Calculated properties

Crystal	Symmetry	System	Method	avg. 1NN radial relaxation around the defect (+ outward, − inward) [angstrom]	Maximum host-atom displacement [angstrom]
SiO2	P1, No. 1	neutral missing Si atom (site 3 of 3), calculated in a cell of 48 atoms	hybrid DFT (HSE06)	-0.109	1.195
V2MoSi	P42/mmc, No. 131	neutral missing Si atom, calculated in a cell of 32 atoms	DFT (r2SCAN)	0.009	0.066
In12SnBi3	P4/mmm, No. 123	neutral Sn-on-Bi antisite (site 1 of 2), calculated in a cell of 32 atoms	DFT (PBEsol)	-0.035	0.060
CsK2YI6	R3, No. 146	neutral Cs-on-K antisite (site 2 of 2), calculated in a cell of 30 atoms	hybrid DFT (HSE06)	0.196	0.354
TaNb2MoCo12	I4mm	neutral Nb vacancy (site 2 of 2), 32-atom cell	DFT (r2SCAN)	-0.118	0.133
Pb2SnBr6	R-3m, No. 166	neutral Pb-on-Br antisite (site 2 of 3), calculated in a cell of 36 atoms	r²SCAN+rVV10	-0.021	0.277
Bi2Se3	P-1, No. 2	neutral missing Se atom (4-fold site), calculated in a cell of 30 atoms	DFT (r2SCAN)	-0.106	0.280
Sr2MgIn7	P-4m2	neutral Sr-on-Mg antisite, 40-atom cell	DFT (r2SCAN)	0.235	0.263